Calculations on InCr3VTe8 in R3m with r2SCAN+rVV10 yield a DOS within ~0.4 eV of EF of 0.314 states/eV per atom, a spin polarization ratio near the Fermi energy of 74.56 % and a maximum local spin moment of 3.255 Bohr magnetons.

Calculations on a (110) slab of Zr4N (roughly 11 angstroms thick) with HSE06 yield a calculated Eg of 0.00 eV.

Calculations on the point defect Sn(Sb) in hexagonal Sc4C2SbP in P-6m2, #187 (sublattice concentration 1/4) with r2SCAN+SOC (remark: doubtful: it includes the strain energy of another functional's geometry) yield a substitutional energy of 0.29 eV.

With GGA-PBEsol, we obtain for tetragonal SrRhZn in P4/nmm, #129 a cell volume per atom of 22.9 Å^3/atom.